Simulation summary

| Crystal | Space group | Functional | Arithmetic mean of the Voigt and Reuss shear moduli [GPa] | VRH Young's modulus [GPa] | Poisson's ratio (Voigt–Reuss–Hill average) | Speed of sound (longitudinal, polycrystalline) [km s⁻¹] | v_t (polycrystal) [km s⁻¹] |
|---|---|---|---|---|---|---|---|
| LiLaCaSSe2 | #63 | DFT (PBEsol) | 18.83 | 49.90 | 0.325 | 4.072 | 2.074 |